- Pd6Ca2As2P3 [I4/mmm]: r²SCAN ratio of absorption cross-section to particle volume for a small sphere suspended in water at wavelengths of 400 to 700 nm 21 μm²/μm³, ratio of absorption cross-section to particle volume for a small sphere suspended in water at wavelengths of 700 to 1350 nm 9.4 μm²/μm³
- Zr4CS [C2/m]: r²SCAN ratio of absorption cross-section to particle volume for a small sphere suspended in water at wavelengths of 400 to 700 nm 16 μm²/μm³, ratio of absorption cross-section to particle volume for a small sphere suspended in water at wavelengths of 700 to 1350 nm 5.3 μm²/μm³
- InY2S [R3m]: r²SCAN+rVV10 ratio of absorption cross-section to particle volume for a small sphere suspended in water at wavelengths of 400 to 700 nm 23 μm²/μm³, ratio of absorption cross-section to particle volume for a small sphere suspended in water at wavelengths of 700 to 1350 nm 7.1 μm²/μm³
- Hf3Cu4Si4 [Immm]: r²SCAN ratio of absorption cross-section to particle volume for a small sphere suspended in water at wavelengths of 400 to 700 nm 10 μm²/μm³, ratio of absorption cross-section to particle volume for a small sphere suspended in water at wavelengths of 700 to 1350 nm 5.6 μm²/μm³
- Ni2CuSe4 [Fd-3m]: r²SCAN ratio of absorption cross-section to particle volume for a small sphere suspended in water at wavelengths of 400 to 700 nm 23 μm²/μm³, ratio of absorption cross-section to particle volume for a small sphere suspended in water at wavelengths of 700 to 1350 nm 7.2 μm²/μm³
- Zn3Mg2Ca4 [C2/m]: r²SCAN ratio of absorption cross-section to particle volume for a small sphere suspended in water at wavelengths of 400 to 700 nm 37 μm²/μm³, ratio of absorption cross-section to particle volume for a small sphere suspended in water at wavelengths of 700 to 1350 nm 3.9 μm²/μm³
- Al3Zr12Sc [P4/mmm]: r²SCAN ratio of absorption cross-section to particle volume for a small sphere suspended in water at wavelengths of 400 to 700 nm 14 μm²/μm³, ratio of absorption cross-section to particle volume for a small sphere suspended in water at wavelengths of 700 to 1350 nm 4.1 μm²/μm³
- HfZr6Ti2 [P6/mmm]: r²SCAN ratio of absorption cross-section to particle volume for a small sphere suspended in water at wavelengths of 400 to 700 nm 11 μm²/μm³, ratio of absorption cross-section to particle volume for a small sphere suspended in water at wavelengths of 700 to 1350 nm 4.4 μm²/μm³
- Bi3Pd4Ca2 [Cmce]: r²SCAN ratio of absorption cross-section to particle volume for a small sphere suspended in water at wavelengths of 400 to 700 nm 21 μm²/μm³, ratio of absorption cross-section to particle volume for a small sphere suspended in water at wavelengths of 700 to 1350 nm 6.1 μm²/μm³
- In2SnSbTe4 [P2/m]: r²SCAN+rVV10 ratio of absorption cross-section to particle volume for a small sphere suspended in water at wavelengths of 400 to 700 nm 10 μm²/μm³, ratio of absorption cross-section to particle volume for a small sphere suspended in water at wavelengths of 700 to 1350 nm 3.0 μm²/μm³
- Ag2Ca3Ge [P-3m1]: r²SCAN ratio of absorption cross-section to particle volume for a small sphere suspended in water at wavelengths of 400 to 700 nm 28 μm²/μm³, ratio of absorption cross-section to particle volume for a small sphere suspended in water at wavelengths of 700 to 1350 nm 5.5 μm²/μm³
- La3GeN [P4/mbm]: r²SCAN+rVV10 ratio of absorption cross-section to particle volume for a small sphere suspended in water at wavelengths of 400 to 700 nm 15 μm²/μm³, ratio of absorption cross-section to particle volume for a small sphere suspended in water at wavelengths of 700 to 1350 nm 7.4 μm²/μm³